First-principles data

compound  space group  method  bulk modulus B_0 [GPa]
IrRhNi2Al4  R-3m  DFT (PBEsol)  197
Cd2Ge2P3As  C2  r2SCAN meta-GGA  71
Zn3HgSe2Te2  Amm2, #38  r2SCAN meta-GGA  53
V3Mo  Immm, #71  MACE-MPA-0 (machine-learned potential)  213
CaPtZn3  Cmcm, #63  DFT (PBEsol)  80
Cs8AgAu3Bi4  C2/m  PET-OMAD-S (machine-learned potential)  12
Y2PtIn  P4/mmm, #123  DFT (PBEsol)  82
VNi8  I4/mmm  MACE-MPA-0 (machine-learned potential)  212
Sb2Te2SeS  P-1, #2  SOGGA  24
ZrSnTe4  Cmc21, #36  PET-MAD-S 1.6+D3(BJ) (machine-learned potential)  23
CsCaHCl2  P4/mmm, #123  r2SCAN meta-GGA  27
Co2PdPtNi5  Cm, #8  SevenNet-0 (machine-learned potential)  238